Calculated properties

Formula, Symmetry, System, Theory, Computed E_g^dir [eV]
ordered BeZnS0.5Te1.5, Pmm2, -, HSE12s, 2.342
Al4P3As, I-42m, +1.2% uniaxial strain along [001], HSE06 hybrid DFT, 2.263